{"compound": "RuNi₂Ga₃", "space_group": "P4/mmm", "method": "PBEsol", "bulk modulus [GPa]": 190}
{"compound": "Al₃In₂P₄Sb", "space_group": "P1", "method": "HISS", "bulk modulus [GPa]": 80}
{"compound": "ZnHg3SeTe3", "space_group": "R3m", "method": "Stillinger-Weber (force field)", "bulk modulus [GPa]": 47}
{"compound": "Li₂ZnSiS₂Te₂", "space_group": "C2", "method": "PBEsol", "bulk modulus [GPa]": 40}
{"compound": "MgY3C", "space_group": "Pm-3m", "method": "PET-OMAD-S (machine-learned potential)", "bulk modulus [GPa]": 67}
{"compound": "MoNiCuAl", "space_group": "F-43m", "method": "PBEsol", "bulk modulus [GPa]": 192}
{"compound": "Ca₃Hg₂P₄", "space_group": "C2/m", "method": "HSE06", "bulk modulus [GPa]": 58}
{"compound": "SrLaRu", "space_group": "Cmcm", "method": "PBEsol", "bulk modulus [GPa]": 33}
{"compound": "BaRh2Zn", "space_group": "R-3m", "method": "PET-OMAD-S (machine-learned potential)", "bulk modulus [GPa]": 72}
{"compound": "YVB₄", "space_group": "P6/mmm", "method": "PET-OMat-S (machine-learned potential)", "bulk modulus [GPa]": 195}
{"compound": "NbWS₃Te", "space_group": "P3m1", "method": "HSE06+D3(BJ)", "bulk modulus [GPa]": 71}
{"compound": "RbSnS₂F", "space_group": "P2₁/m", "method": "PET-MAD-S 1.6 (machine-learned potential)", "bulk modulus [GPa]": 25}
{"compound": "Nb₂PtS₄Se₂", "space_group": "P3m1", "method": "HSE06+D3(BJ)", "bulk modulus [GPa]": 57}
{"compound": "VZrTa₂Ge₂", "space_group": "I4mm", "method": "PBEsol", "bulk modulus [GPa]": 164}
{"compound": "MgPtCuGa", "space_group": "F4̄3m", "method": "PBEsol+SOC", "bulk modulus [GPa]": 135}
{"compound": "wurtzite boron phosphide", "space_group": "P6₃mc", "lab value": "BP (F-43m): bulk modulus 169 GPa", "method": "PET-OMAD-S (machine-learned potential)", "bulk modulus [GPa]": 162}